* baddeleyite (zirconium(IV) oxide), Nb_Zr–V_O pair, charge 0, spin 1/2, on the O site with 4 Zr at a mean 2.21 Å, about C1 symmetry, nucleus: Zr with 6 O at 2.03 to 2.31 Å, 3.35 Å from the atom with the most spin: r2SCAN on HSE06 geometries net spin on the atom (in its Voronoi cell) 0.004 electrons
* one additional O atom incorporated in an amorphous VN matrix, begun with parallel moments, in one cell, at the highest saddle of the easiest endless path, with nearby atoms V 1.93, V 1.98, V 2.00 Å away, without zero-point energy: RPBE on rescaled PBEsol geometries (remark: not checked against measurements; for H in metallic glasses such barriers are mostly above the measured ones; a learned potential made the glass) activation energy of permeation (per atom, from triplet O2 gas) -0.87 eV
* the reaction SiH2Cl2* → SiH2Cl* + Cl* on Co/Si-terminated CoSi(100) precovered with 2.6 acac per nm², 1.56 nm² cell, acac: acetylacetonate: RPBE//rev-vdW-DF2 (remark: not checked against measurements; it may split as it lands) reaction energy (each species adsorbed separately) 0.01 eV
* beta-trisilicon tetranitride, C_Si–C_Si pair, net spin 1 μB at charge +1 and 0 μB at charge 0, in a metastable form at charge 0: DD-r2SCAN + one-dimensional multiphonon theory with HSE06 coupling (remark: the pair isn't bound at some charges; from an extrapolated curve; such values missed their lab check badly, and real capture can be far faster) direct multiphonon capture cross-section at 300 K (hole capture at charge 0) 2.7e-16 cm²
* BN [F-43m], Cr on B's site, charge +1, spin 1, about Td symmetry, nucleus: B with 4 N at 1.55 to 1.57 Å, 4.44 Å from the atom with the most spin, mean of 12 alike: r2SCAN on HSE06 geometries (remark: in a test radical the isotropic part was over 25% off the all-electron value) isotropic ¹¹B hyperfine coupling a 0.18 MHz, axial ¹¹B hyperfine coupling b (A∥ = a + 2b) 0.28 MHz
* Ru2Si [No. 62], free-standing [100] nanowire (d = 0.61 nm), 12 atoms per repeat, as Ru8Si4, 300 K, current along the wire: r²SCAN (remark: not checked against measurements; magnetic here, unlike the bulk, perhaps spuriously; functionals differ widely on its moments) ballistic conductance (Fermi level shifted by -0.2 eV) 2.66 G₀, ballistic conductance (Fermi level shifted by -0.1 eV) 2.22 G₀, ballistic conductance (Fermi level shifted by +0.1 eV) 1.23 G₀, ballistic conductance (Fermi level shifted by +0.2 eV) 0.378 G₀
* interstitial H near the interface of SiO2 on Si(001) under 1.5% biaxial tension, 1.2 Å into the amorphous SiO2 from interface 1, bonded to 1 Si at charge +1, bonded to 1 H at charge -1: TASK (remark: one site in one model; includes a wider rearrangement of the stack; its rebonding leaves an atom further out short of a bond; the defect moves or rebonds away from this site; the H stays a proton, with its electrons on the stack's own atoms; not converged with the cell's size; its depth differs with its charge; the same calculation in HSE06 missed its lab check) effective correlation energy U (charge 0) -1.35 eV
* As2Se3 (amorphous), one He atom, at one cell's lowest site, centred 2.81 Å from the nearest atom of the undisturbed glass, closest contact He to Se 3.12 Å, at rest: r2SCAN+rVV10 (remark: a learned potential made the glass) Bader charge of He -0.03 e, largest displacement of an atom of the glass 0.42 Å, strain energy of the glass 0.02 eV
* N dangling bond backed by two Si, with the N replaced by O, near the interface of Si3N4 on polar GaN, 2.5 Å into the amorphous Si3N4 from interface 2, the N face, (000-1), of GaN against Si3N4: TASK (remark: one site in one model; shallow levels aren't counted; its depth differs with its charge) stable charge with the Fermi level at the VBM of GaN 1 e, stable charge with the Fermi level at the CBM of GaN 0.00 e
* gaseous SOF3, name: trifluorooxosulfur: G0W0@ωB97X-D3(BJ)//ωB97X-D3(BJ) (remark: not checked against measurements) binding energy of occupied level 20 (counted from the highest, with levels of like energy grouped) 41.0 eV
* a 6-layer stack of WS2 in AbA CaC AbA CaC AbA BcB stacking, sites lettered from the bottom, anions in capitals: rev-vdW-DF2 (remark: not checked against measurements) mean electrostatic potential at layer 2's atoms minus layer 1's (from the bottom) 68.4 mV, mean electrostatic potential at layer 3's atoms minus layer 2's (from the bottom) -59.8 mV, mean electrostatic potential at layer 4's atoms minus layer 3's (from the bottom) 59.9 mV, mean electrostatic potential at layer 5's atoms minus layer 4's (from the bottom) -60.8 mV, mean electrostatic potential at layer 6's atoms minus layer 5's (from the bottom) -68.8 mV
* elementary step N2O* ⟶ N2* + O* on an Ir(111) surface precovered with hexafluoroacetylacetonate at 1.9 nm⁻², 1.61 nm² cell, hfac: hexafluoroacetylacetonate: harmonic transition-state theory on rev-vdW-DF2 (remark: this method missed its lab check on clean surfaces' barriers) log10 of the forward rate constant in s⁻¹ (200 °C) 12.9, log10 of the forward rate constant in s⁻¹ (300 °C) 13.0, log10 of the forward rate constant in s⁻¹ (400 °C) 13.1, log10 of the backward rate constant in s⁻¹ (300 °C, per site at unit coverages) -6.0, log10 of the reaction probability per collision from the gas (300 °C, if the layer doesn't block it) -0.2